First-principles data

HSE06 with spin-orbit coupling gives monoclinic As1 Bi1 Ca1 Ga2 (space group No. 11) a signed inversion gap at the HSE06 level (positive if normal, negative if inverted) of -0.23 eV.